BeCdSe2 in I-42d
functional: r2SCAN+D4
static permittivity: 9.4

Ca3CdO4 in Pmmm, -1.5% biaxial strain in the (001) plane
functional: r2SCAN
static permittivity: 14.0

MgCd3SeTe3 in Cm
functional: PBEsol
remark: doubtful
static permittivity: 10.5

Ba2LaTaO6 in C2/m
functional: PBEsol
static permittivity: 40.1
experiment: Ba(La0.5Ta0.5)O3 (alloy): static permittivity 37 (ceramic, microwave)

Sr2La2NaLiS2Se4 in Amm2
functional: PBEsol
static permittivity: 16.7

Ca4N2ClI in R-3m
functional: GAM
static permittivity: 16.9

LaSc5O9 in Cm, uniaxial strain ∥ [010]: -1.6%
functional: r2SCAN
static permittivity: 22.0

Al4CO4 in Cmc21
functional: r2SCAN+D3(BJ)-ATM
static permittivity: 5.9

bixbyite gallium sesquioxide
functional: PBEsol
static permittivity: 13.0
experiment: Ga2O3 (β, monoclinic, C2/m): static permittivity 10

Na3LiSr2O4 in Cm
functional: PBEsol
static permittivity: 12.6

Li2NbBiO6 in R-3
functional: PBEsol
static permittivity: 40.0

Ba3SSe2 in C2/c
functional: PBEsol
static permittivity: 14.4

MgCdO2 in R3m, at 2 GPa
functional: r2SCAN
remark: doubtful
static permittivity: 7.5

MgY2SnO6 in R-3
functional: LDA
static permittivity: 15.7

zinc metagermanate in R-3, in the unit cell of ZnSnO3
functional: r2SCAN
static permittivity: 45.2

La3YIn4O12 in Pm
functional: PBEsol
static permittivity: 25.9